At the HSE06@PBE level, Hf2 Lu1 O8 Ta1 in I-4, No. 82 shows a calculated E_gap of 5.8 eV.
At the GGA-PBE level, Hf1 O6 Pb1 Sc2 in P4/mmm, No. 123 (remark: doubtful) shows a hole effective mass (harmonic mean over directions) of 1.139 m₀.
According to GGA-PBEsol, RuIr3GeSi3 in R3 (on the lattice of RuCo3GeSi3) has a density of states N(E) averaged over approximately EF ± 0.2 eV of 0.471 states/eV per atom.
At the GGA-PBEsol level, Bi1 Li6 Sb1 in R-3m, No. 166 (ε_biax = +0.5% in the (0001) plane) shows a hole effective mass (harmonic mean over directions) of 0.220 m₀, an energy relative to the unstrained structure of 0.124 meV atom⁻¹ and a ⟨σ∥⟩ (tension positive) of 0.467 GPa.
According to r²SCAN, ordered Ga0.5Al0.5Sb in P-4m2, No. 115 (ε_biax = -3% in the (001) plane) has an energy relative to the unstrained structure of 15.78 meV atom⁻¹ and a ⟨σ∥⟩ (tension positive) of -2.990 GPa.
According to HSE06@PBE, a sheet of SnSb2S2Te2 (+0.5% biaxial strain in its plane) has a calculated lowest direct band-gap energy E_dir of 0.617 eV.
According to GGA-PBE, gamma''-iron mononitride (remark: without LO-TO splitting) has a maximum zone-center phonon frequency (no LO-TO splitting) of 631 cm-1.
At the GGA-PBEsol level, ordered CsTlI1.5Cl1.5 in R3m, No. 160 (ε_biax = +0.5% in the (0001) plane) (remark: doubtful) shows a conduction-band effective mass of 0.25 m₀.
According to PBE+D3(BJ), I7 Se1 Ta3 in P63mc, No. 186 (at 4 gigapascals) has a volume per atom of 27 Å³/atom.
At the PET-OMAD-S (machine-learned potential) level, In3 Lu1 in Pm-3m, No. 221 shows a formation enthalpy of -0.4 eV/atom.
At the GGA-PBE level, WMoCSi in Pmm2 (+0.5% biaxial strain in the (100) plane) shows a density of states N(E) averaged over approximately EF ± 0.2 eV of 0.487 states/eV per atom, an avg. Fermi velocity vF of 3.726 10⁵ m/s, an energy relative to the unstrained structure of 0.375 meV atom⁻¹ and a ⟨σ∥⟩ (tension positive) of 1.357 GPa.
According to HSE06@PBE, 10H-zinc sulfide has a calculated lowest direct band-gap energy E_dir of 3.433 eV. Experimentally, ZnS (zinc blende, F-43m) has a band gap of 3.7 eV.